formula & experiment & functional & bulk modulus K [GPa] \\
\hline
W & bulk modulus = 300 GPa (single crystal, from single-crystal elastic constants) & PET-OMat, Reuss's bound at 300 K, on a structure that the potential relaxed and DFT didn't & 289 \\